{"compound": "orthorhombic NaInSnO4", "space_group": "Pmc21", "system": "cell parameters taken from CuInSnO4", "method": "DFT (PBE)", "theoretical smallest valence-to-conduction band gap at the same k-point [eV]": 1.527}
{"compound": "trigonal hafnium ditelluride (HfTe2)", "space_group": "P-3m1", "system": "under biaxial strain of +3.6% in the (0001) plane", "method": "DFT-LDA", "DOS near EF (about ±0.2 eV) [states/eV per atom]": 0.254, "Fermi-surface average of vF [10⁵ m/s]": 4.114}